| compound | case | theory | remark | result |
|---|---|---|---|---|
| amorphous In-Ga-O with In:Ga = 1:5 | O atom (bonded to 1 In and 2 Ga; 2.69 Å from the defect) at an O vacancy holding one H (charge -1; as H on metal; the missing O was bonded to 1 In and 2 Ga; nearest metals Ga at 1.6 Å, Ga at 2.0 Å, In at 2.2 Å, Ga at 3.3 Å and Ga at 3.3 Å) | LAK on r2SCAN geometries | such values missed their lab check; a learned potential made the glass; metals trap two of the electrons, and in HSE06 such forms are almost never as stable as charge +1 | C_Q(¹⁷O) 3.70 MHz |
| amorphous InGaZnO_x (In/Ga/Zn molar ratio 1/2/1) | O atom (bonded to 1 In and 2 Ga; to 1 In, 2 Ga and 1 Zn without the defect; 2.00 Å from the defect) at an O vacancy (charge 0; the missing O was bonded to 2 Ga and 2 Zn; nearest metals Ga at 1.3 Å, Zn at 1.8 Å, Zn at 2.0 Å, Ga at 2.4 Å and Ga at 3.2 Å) | LAK on r2SCAN geometries | such values missed their lab check; a learned potential made the glass; includes a lasting rearrangement of the glass | C_Q(¹⁷O) 5.08 MHz |
| a-InGaZnO₄ at a low density of 5.24 g/cm³ | O atom (bonded to 2 In and 1 Zn; 2.94 Å from the defect) at an O vacancy holding two H (charge 0; as two H on metals; the missing O was bonded to 1 In, 1 Ga and 1 Zn; nearest metals Ga at 1.7 Å, Zn at 2.0 Å, In at 2.6 Å, Zn at 3.0 Å and In at 3.6 Å) | LAK on r2SCAN geometries | such values missed their lab check; a learned potential made the glass; includes a lasting rearrangement of the glass; the sign means little, as η is near 1 | C_Q(¹⁷O) -5.52 MHz |
| amorphous Ga-Zn-O with Ga:Zn = 1:1 | O atom (bonded to 2 Ga and 1 Zn at 1.84 to 1.95 Å), defect-free, quenched sample 4 | LAK on r2SCAN geometries | such values missed their lab check; a learned potential made the glass | C_Q(¹⁷O) 4.28 MHz |
| amorphous Ga-Zn oxide (Ga:Zn = 1:2) | O atom (bonded to 2 Ga and 2 Zn; 3.26 Å from the defect) at interstitial H (charge -1; as a hydroxyl; nearest metals Ga at 2.4 Å, Ga at 2.6 Å, Zn at 2.6 Å, Zn at 2.8 Å and Zn at 3.0 Å) | HSE06 on r2SCAN geometries | such values missed their lab check; a learned potential made the glass; metals trap two of the electrons, and in HSE06 such forms are almost never as stable as charge +1; the sign means little, as η is near 1 | C_Q(¹⁷O) -1.56 MHz |
| amorphous In-Zn-O with In:Zn = 1:2 | O atom (bonded to 1 In and 3 Zn at 1.96 to 2.06 Å), defect-free, quenched sample 4 | LAK on r2SCAN geometries | such values missed their lab check; a learned potential made the glass; the sign means little, as η is near 1 | C_Q(¹⁷O) -2.03 MHz |
| amorphous In-Ga-Zn oxide (In:Ga:Zn = 1:3:2) | O atom (bonded to 2 In and 2 Zn; 2.68 Å from the defect) at interstitial H (charge +1; as a hydroxyl; nearest metals Zn at 2.5 Å, Zn at 2.5 Å, In at 2.6 Å, In at 2.7 Å and In at 2.8 Å) | r2SCAN meta-GGA | such values missed their lab check; a learned potential made the glass | C_Q(¹⁷O) -1.28 MHz; quadrupolar asymmetry parameter ηQ 0.55 |
| amorphous In-Zn-O with In:Zn = 2:1 | O atom (bonded to 2 In and 1 Zn; 3.30 Å from the defect) at interstitial H (charge +1; as a hydroxyl; nearest metals In at 2.7 Å, In at 2.8 Å, Zn at 2.8 Å, In at 2.9 Å and In at 3.1 Å) | r2SCAN meta-GGA | such values missed their lab check; a learned potential made the glass | C_Q(¹⁷O) 4.54 MHz; quadrupolar asymmetry parameter ηQ 0.14 |
| amorphous In-Ga-Zn oxide (In:Ga:Zn = 1:3:6) | O atom (bonded to 4 Zn at 1.92 to 2.32 Å), defect-free, quenched sample 8 | r2SCAN with semicore states | such values missed their lab check; a learned potential made the glass | C_Q(¹⁷O) 2.39 MHz |
| amorphous In-Zn-O with In:Zn = 5:1 | O atom (bonded to 1 In and 3 Zn at 2.02 to 2.10 Å), defect-free, quenched sample 3 | LAK on r2SCAN geometries | such values missed their lab check; a learned potential made the glass | C_Q(¹⁷O) -2.69 MHz |
| amorphous Ga-Zn oxide (Ga:Zn = 2:1) | O atom (bonded to 2 Ga and 1 Zn at 1.82 to 1.97 Å), defect-free, quenched sample 4 | r2SCAN with semicore states | such values missed their lab check; a learned potential made the glass | C_Q(¹⁷O) 6.08 MHz |
| amorphous InGaZnO_x (In/Ga/Zn molar ratio 1/4/1) | O atom (bonded to 1 In, 1 Ga and 1 Zn; 3.58 Å from the defect) at interstitial H (charge -1; as a hydroxyl; nearest metals Ga at 2.5 Å, Zn at 2.5 Å, Ga at 2.5 Å, Ga at 2.5 Å and Ga at 2.7 Å) | LAK on r2SCAN geometries | such values missed their lab check; a learned potential made the glass; metals trap two of the electrons, and in HSE06 such forms are almost never as stable as charge +1; includes a lasting rearrangement of the glass | C_Q(¹⁷O) 5.21 MHz |
| amorphous Ga-Zn-O with Ga:Zn = 5:1 | O atom (bonded to 3 Ga; 3.65 Å from the defect) at an O vacancy (charge +2; the missing O was bonded to 3 Ga; nearest metals Ga at 2.2 Å, Ga at 2.3 Å, Ga at 2.4 Å, Ga at 2.9 Å and Ga at 3.3 Å) | HSE06 on r2SCAN geometries | such values missed their lab check; a learned potential made the glass | C_Q(¹⁷O) 6.09 MHz |
| amorphous In-Zn-O with In:Zn = 1:3 | O atom (bonded to 3 In and 2 Zn; to 2 In and 2 Zn without the defect; 3.72 Å from the defect) at an O vacancy with one H 3.4 Å away (charge -1; as H on metal; the missing O was bonded to 3 In and 1 Zn; the metals nearest to the vacant site are In at 1.7 Å, Zn at 2.0 Å, Zn at 2.2 Å, Zn at 2.7 Å and Zn at 3.0 Å) | r2SCAN meta-GGA | such values missed their lab check; a learned potential made the glass; it may ionize in a larger cell; metals trap two of the electrons, and in HSE06 such forms are almost never as stable as charge +1 | C_Q(¹⁷O) -1.39 MHz; quadrupolar asymmetry parameter ηQ 0.54 |
| amorphous In-Zn-O with In:Zn = 1:5 | O atom (bonded to 4 Zn; 1.89 Å from the defect) at an O vacancy (charge +2; the missing O was bonded to 4 Zn; nearest metals Zn at 1.7 Å, Zn at 2.4 Å, Zn at 2.7 Å, Zn at 2.9 Å and In at 3.1 Å) | r2SCAN meta-GGA | such values missed their lab check; a learned potential made the glass; includes a lasting rearrangement of the glass | C_Q(¹⁷O) 3.10 MHz; quadrupolar asymmetry parameter ηQ 0.04 |
| amorphous InGaZnO_x (In/Ga/Zn molar ratio 10/1/1) | O atom (bonded to 3 In and 1 Ga; 2.41 Å from the defect) at an O vacancy holding one H (charge +1; as H on metal; the missing O was bonded to 2 In and 1 Ga; nearest metals In at 1.8 Å, In at 2.2 Å, Ga at 2.8 Å, In at 3.2 Å and In at 3.6 Å) | HSE06 on r2SCAN geometries | such values missed their lab check; a learned potential made the glass | C_Q(¹⁷O) -3.48 MHz |
| amorphous InGaZnO_x (In/Ga/Zn molar ratio 2/1/3) | O atom (bonded to 2 In and 2 Zn; 4.00 Å from the defect) at an O vacancy with one H 2.6 Å away (charge -1; as H on metal; the missing O was bonded to 3 In and 1 Zn; the metals nearest to the vacant site are In at 1.8 Å, Zn at 2.3 Å, In at 2.3 Å, In at 2.6 Å and Zn at 2.8 Å) | HSE06 on r2SCAN geometries | such values missed their lab check; a learned potential made the glass; it may ionize in a larger cell; metals trap two of the electrons, and in HSE06 such forms are almost never as stable as charge +1 | C_Q(¹⁷O) 3.66 MHz |
| amorphous InGaZnO_x (In/Ga/Zn molar ratio 4/1/1) | O atom (bonded to 2 In, 1 Ga and 1 Zn at 1.89 to 2.35 Å), defect-free, quenched sample 5 | r2SCAN with semicore states | such values missed their lab check; a learned potential made the glass | C_Q(¹⁷O) -1.31 MHz |
| amorphous In-Ga-Zn oxide (In:Ga:Zn = 2:3:1) | O atom (bonded to 2 In and 1 Ga; 3.73 Å from the defect) at an O vacancy (charge 0; the missing O was bonded to 3 In; nearest metals In at 1.8 Å, In at 2.0 Å, In at 2.5 Å, Zn at 3.4 Å and Ga at 3.5 Å) | r2SCAN meta-GGA | such values missed their lab check; a learned potential made the glass; the sign means little, as η is near 1 | C_Q(¹⁷O) -4.02 MHz; quadrupolar asymmetry parameter ηQ 0.98 |
| amorphous In-Ga-O with In:Ga = 3:1 | O atom (bonded to 3 In; 3.05 Å from the defect) at interstitial H (charge +1; as a hydroxyl; nearest metals Ga at 2.4 Å, In at 2.6 Å, In at 2.7 Å, In at 3.4 Å and In at 3.6 Å) | HSE06 on r2SCAN geometries | such values missed their lab check; a learned potential made the glass | C_Q(¹⁷O) 4.71 MHz |
| amorphous InGaZnO_x (In/Ga/Zn molar ratio 3/2/1) | O atom (bonded to 1 In and 2 Ga; 2.76 Å from the defect) at an O vacancy (charge 0; the missing O was bonded to 1 In and 2 Ga; nearest metals Ga at 1.5 Å, In at 1.9 Å, Ga at 2.2 Å, Ga at 3.4 Å and Ga at 3.5 Å) | r2SCAN meta-GGA | such values missed their lab check; a learned potential made the glass | C_Q(¹⁷O) 4.28 MHz; quadrupolar asymmetry parameter ηQ 0.59 |
| amorphous In-Ga-O with In:Ga = 1:2 | O atom (bonded to 1 In and 3 Ga; 2.72 Å from the defect) at an O vacancy holding two H (charge 0; as two H on metals; the missing O was bonded to 2 In and 1 Ga; nearest metals Ga at 1.9 Å, Ga at 2.7 Å, In at 2.9 Å, Ga at 3.2 Å and In at 3.3 Å) | LAK on r2SCAN geometries | such values missed their lab check; a learned potential made the glass | C_Q(¹⁷O) 2.64 MHz |
| amorphous Ga-Zn oxide (Ga:Zn = 1:5) | O atom (bonded to 4 Zn; 2.89 Å from the defect) at interstitial H (charge -1; as H on metal; nearest metals Zn at 1.6 Å, Ga at 2.6 Å, Zn at 2.7 Å, Zn at 3.0 Å and Ga at 3.0 Å) | LAK on r2SCAN geometries | such values missed their lab check; a learned potential made the glass; usually not the lowest form at this charge; includes a lasting rearrangement of the glass | C_Q(¹⁷O) -1.58 MHz |
| Ga₂O₃ in the amorphous phase | O atom (bonded to 3 Ga; 3.10 Å from the defect) at an O vacancy (charge 0; the missing O was bonded to 3 Ga; nearest metals Ga at 1.6 Å, Ga at 1.8 Å, Ga at 2.1 Å, Ga at 3.1 Å and Ga at 3.3 Å) | LAK on r2SCAN geometries | such values missed their lab check; a learned potential made the glass | C_Q(¹⁷O) 4.04 MHz |